With r2SCAN, we obtain for nickel(II) selenide (space group P42/mmc, no. 131) a DOS within ~0.2 eV of EF of 0.525 states/eV per atom, a mean magnitude of the group velocity on the Fermi surface of 1.590 10⁵ m/s, a GH of 16.57 GPa, a Hill-averaged Young's modulus of 46.94 GPa, an elastic stiffness coefficient c11 of 155.1 GPa and an elastic stiffness coefficient c12 of 22.29 GPa.
Calculations on manganese(II) sulfide (space group R-3m, no. 166) (-1.5% biaxial strain parallel to (0001)) with PBE yield a highest Γ-point phonon frequency of the simulation cell of 287.9 cm-1, a maximum site-projected spin moment of 4.120 μ_B, a strain-induced change in total energy of 3.533 meV per atom and a mean biaxial stress (tension positive) of -2.140 GPa. When unstrained MnS (α, Fm-3m) is measured, the ordered moment is 5 μB (for Mn, 4.2 K).